First-principles data

Calculations on the (11-20) facet of trigonal ordered Rb0.5K0.5CdAs in P-3m1 (d_slab = 4.5 Å) with hybrid DFT (HSE06) yield a VBM depth below vacuum of 3.22 eV.
With DFT (PBEsol), we obtain for tetragonal Rb2CaCl2I2 in I4/mmm (remark: without LO-TO splitting) a highest phonon wavenumber at q = 0 (without LO–TO splitting) of 278 cm⁻¹.
Calculations on a neutral As antisite on the Si site (site 2 of 3) in a sheet of silicon arsenide (SiAs) (36-atom supercell) with mBEEF yield a theoretical largest Eg near the Fermi energy of 1.559 eV and a theoretical HOMO-LUMO energy gap ΔEHL of 0.000 eV.
Calculations on the (110) facet of tetragonal Mg3IrAu2 in P4/mmm (d_slab = 8.8 Å) with DFT (r2SCAN) yield a theoretical band gap of 0.00 eV.
Calculations on tetragonal Rb2TeBr4I2 in I4/m with HISS yield a theoretical largest Eg near the Fermi energy of 2.498 eV and a theoretical HOMO-LUMO energy gap ΔEHL of 2.498 eV.
With PET-OMat-S (machine-learned potential), we obtain for Hf substituting for Sn in NiAs-type PtSn in P63/mmc (1 in 16) a ΔE_sub of -0.72 eV.
With hybrid DFT (HSE06), we obtain for the (110) facet of orthorhombic MgZn2Te3 in Cmc21 (d_slab = 12.8 Å) a theoretical band gap of 2.89 eV.
Calculations on Cl substituting for P (next to 4 Sc, 4 Ti and 1 Zr) in ScZrTi2P2 in I4mm (1 in 10) with DFT (r2SCAN) yield a ΔE_sub of 1.66 eV.
With optPBE-vdW, we obtain for rhombohedral Ca2Pd3Ag in R-3m a c33 of 147.7 GPa, a c44 of 28.64 GPa and a Poisson's ratio νH in the Hill approximation of 0.322.
Calculations on BaVF6 in R-3 with hybrid DFT (HSE06) yield a theoretical band gap of 3.24 eV.
With r2SCAN+D3(BJ)-ATM, we obtain for an isolated sheet of orthorhombic BiNO4 in Aem2 (1 ML) a formation energy from the elements of -0.72 eV atom⁻¹.
Calculations on the (100) facet of orthorhombic ZrRh2 in Pnma (d_slab = 5.5 Å) with HSEsol yield a DOS near EF (about ±0.2 eV) of 0.507 states/eV per atom.
With WC, we obtain for a Rb dopant on a Ba site in monoclinic Ba2OsHO6 in Cm (1 in every 10 substituted) (remark: not the ground state; doubtful: the moment doesn't fit the electron count, so bands are partly filled on this k-mesh) a net spin magnetic moment per cell of 3.85 μB and a maximum site-projected spin moment of 0.492 μB.
With DFT (r2SCAN), we obtain for Mg substituting for Si in orthorhombic SiS2 in Ibam (1 in 12) a theoretical largest Eg near the Fermi energy of 2.874 eV and a theoretical HOMO-LUMO energy gap ΔEHL of 0.067 eV.
Calculations on tetragonal PtGaAl4 in I41/amd with r2SCAN+SOC yield a DOS near EF (about ±0.4 eV) of 0.212 states/eV per atom.
With DFT (r2SCAN), we obtain for rhombohedral Fe3CoSi4 in R3 a DOS near EF (about ±0.4 eV) of 0.423 states/eV per atom, a DOS spin polarization near EF of -49.10 % and a maximum site-projected spin moment of 1.146 μB.